Calculated properties

Compound & Space group & System & Theory & Elastic constant C$_{44}$ [GPa] & ν$_{VRH}$ & Speed of sound (longitudinal, polycrystalline) [km s⁻¹] & Transverse acoustic velocity v$_T$ in polycrystalline form [km s⁻¹] & Elastic Debye temperature θ$_D$ [K] \\
\hline
Hf5ZrSe3 & R3 & on the lattice of Hf5ZrS3 & MACE-MPA-0 (machine-learned potential) & 107.9 & 0.348 & 5.290 & 2.551 & 318.5 \\